DFT results

[r²SCAN+rVV10] PdCu2Bi (space group P1): E_f = -0.13 eV atom⁻¹
[r²SCAN+rVV10] La2WO5(O2) (space group P21): E_f = -2.86 eV atom⁻¹
[r²SCAN+rVV10] SnMo2O7 (space group Pnma): E_f = -2.04 eV atom⁻¹
[r²SCAN] OZn3 (space group P2221): E_f = -0.78 eV atom⁻¹
[r²SCAN+rVV10] As2Cr2Sc (space group Pnma): E_f = -0.60 eV atom⁻¹
[r²SCAN] B2Mg3N4 (space group Pnna): E_f = -1.08 eV atom⁻¹
[r²SCAN] Ga2HfO3 (space group P21/c): E_f = -2.43 eV atom⁻¹
[r²SCAN+rVV10] NbRuS4 (space group Pnma): E_f = -0.79 eV atom⁻¹
[r²SCAN] Ge3Nb (space group P21/c): E_f = -0.16 eV atom⁻¹
[r²SCAN+rVV10] ScVAsSe2 (space group P2/m): E_f = -1.26 eV atom⁻¹
[r²SCAN+rVV10] Fe2HfSe4 (space group C2/m): E_f = -0.81 eV atom⁻¹
[r²SCAN+rVV10] LaO5ScSn (space group P21/c): E_f = -3.17 eV atom⁻¹
[r²SCAN+rVV10] MnCuZnP2 (space group Cm): E_f = -0.29 eV atom⁻¹
[r²SCAN] Bi2Ge2O7 (space group Ima2), without spin polarization: E_f = -1.56 eV atom⁻¹
[r²SCAN] Si4TiV (space group F222): E_f = -0.48 eV atom⁻¹
[r²SCAN+rVV10] ScSn3Bi5 (space group P3m1): E_f = -0.16 eV atom⁻¹